Calculated properties

Compound	Space group	Method	Result
intermetallic Pd2Pt3Al2	C2/m, #12	r2SCAN	elastic constant (C11) 201 GPa; elastic constant (C12) 172 GPa; elastic constant (C13) 117 GPa; elastic constant (C22) 256 GPa; elastic constant (C23) 157 GPa; elastic constant (C33) 264 GPa
indium gallium tin oxide InGaSnO5	P2/m, #10	r²SCAN shifted to the HSE06 gap	refractive index at 589 nm (at 38° from a) 1.89; refractive index at 589 nm (at 48° from c) 1.90; refractive index at 589 nm (along b) 1.95